{"formula": "Ni atom inserted into amorphous Si₄O₅N₂", "case": "charge -1, Fermi level at mid-gap, mean over cells' lowest sites", "xc": "PBEsol on r²SCAN geometries", "remark": "not checked against measurements; a learned potential made the glass", "solution energy (against bulk Ni) [eV]": 2.21, "solution energy (against a free Ni atom) [eV]": -3.25}